First-principles data

[r²SCAN] Cu3Zn [Pm-3m]: unit-cell parameter a = 3.631 Å, volumetric mass density = 8.878 g/cc, mean nearest-neighbour distance = 2.568 Å, shortest nearest-neighbor distance = 2.568 Å
[r²SCAN] In5Sr [F-43m]: unit-cell parameter a = 8.823 Å
[r²SCAN] infinite-layer SrCuO2 [P4/mmm], Bi substituting for Cu, 1 in 8: unit-cell parameter a = 3.980 Å, lattice parameter c = 3.450 Å, mean distance between the dopant and its 4 nearest neighbours = 2.176 Å, per-atom volume change ΔV/V_0 = 3.860 %
[r²SCAN] chalcopyrite magnesium silicon diphosphide, Sb dopant on a Mg site, 1 in 16: unit-cell parameter a = 5.780 Å, lattice parameter c = 10.04 Å, mean distance between the dopant and its 4 nearest neighbours = 2.715 Å, per-atom volume change ΔV/V_0 = 0.555 %
[r²SCAN] Zn5HgS4Te2 [R3], P dopant on a S site (site 1 of 2), 1 in 8: unit-cell parameter a = 6.971 Å, lattice parameter c = 20.08 Å, mean distance between the dopant and its 4 nearest neighbours = 2.347 Å, per-atom volume change ΔV/V_0 = 0.097 %
[r²SCAN] V3Ti7Si6 [P-62m], Mo dopant on a vanadium site, 1 in 6: unit-cell parameter a = 7.376 Å, lattice parameter c = 5.053 Å, mean distance between the dopant and its 5 nearest neighbours = 2.602 Å, per-atom volume change ΔV/V_0 = 0.050 %
[r²SCAN] SnIn2Ag5 [Pmmm]: unit-cell parameter a = 4.219 Å, unit cell dimension b = 4.295 Å, lattice parameter c = 8.684 Å
[HSE] Na2TiTeO6 [R3], S substituting for O (site 2 of 2), 1 in 18: unit-cell parameter a = 5.246 Å, lattice parameter c = 16.35 Å, mean distance between the dopant and its 2 nearest neighbours = 2.389 Å, per-atom volume change ΔV/V_0 = 5.532 %
[r²SCAN] Nb3Sr4O10 [I4/mmm]: unit-cell parameter a = 4.038 Å, lattice parameter c = 28.68 Å
[GGA-PBEsol] ZnRuMnV [F-43m], Mo dopant on a Ru site, 1 in 8 (remark: doubtful): unit-cell parameter a = 5.889 Å, mean distance between the dopant and its 8 nearest neighbours = 2.567 Å, per-atom volume change ΔV/V_0 = 1.011 %
[r²SCAN] Mo3Nb2 [R-3m]: unit-cell parameter a = 4.526 Å, lattice parameter c = 13.95 Å
[r²SCAN] In5Ti2 [P4/mbm], Zr dopant on a Ti site, 25% Zr: unit-cell parameter a = 10.11 Å, lattice parameter c = 3.018 Å, mean distance between the dopant and its 12 nearest neighbours = 3.088 Å, per-atom volume change ΔV/V_0 = 2.658 %
[r²SCAN] platinum (Pt) [I4/mmm], substitutional Y, 1 in 36: unit-cell parameter a = 2.794 Å, lattice parameter c = 3.972 Å, mean distance between the dopant and its 12 nearest neighbours = 2.825 Å, per-atom volume change ΔV/V_0 = 1.385 %
[r²SCAN] In2Rh3Y3 [P63/mcm], Sn dopant on an In site, 1 in 8: unit-cell parameter a = 8.154 Å, lattice parameter c = 5.892 Å, mean distance between the dopant and its 8 nearest neighbours = 2.902 Å, per-atom volume change ΔV/V_0 = -0.022 %
[r²SCAN] HfPdSi [P21/m]: unit-cell parameter a = 6.572 Å, unit cell dimension b = 3.900 Å, lattice parameter c = 11.27 Å
[r²SCAN] IrTaSi [F-43m]: unit-cell parameter a = 5.917 Å